Crystal  Symmetry  Case  Method  Remark  Computed band gap [eV]  observed
Mg2Pb3Se3S2  Imm2  +1.5% [100] uniaxial strain  hybrid DFT (HSE06)  -  1.3  -
Al2Ge2O7  P43212  -  OFR2  -  3.4  -
LaTlS2  R-3m  -  HISS  -  2.9  -
CaEuFe4Si4  Cmmm  -1% biaxial strain in the (010) plane  PBEsol+SOC  -  0.0  -
ScZr5  Cm  -  DFT (LDA)  -  0.0  -
MgZnO2  I-42d  -  hybrid DFT (HSE06)  -  3.7  Mg0.5Zn0.5O (alloy): band gap = 4.5 eV (film, metastable solid solution)
CS2  Pbcn  at 2 GPa  HSE06+D3  -  3.3  -
BaCdSn2O6  R32  -  TASK  -  2.4  -
C10H10I4N2Pt  C2/m  -  optB88-vdW  -  0.3  -
Sr2CrTaO6  I4/m  -  GW (G₀W₀@r2SCAN)  not the ground state  3.2  -
Sr3TiFe2O9  P4/mmm  uniaxial [110] strain of +1.6%, laterally clamped  hybrid DFT (HSE06)  -  0.0  -
LiBiSi2O6  R3  -  vdW-DF2  -  3.6  -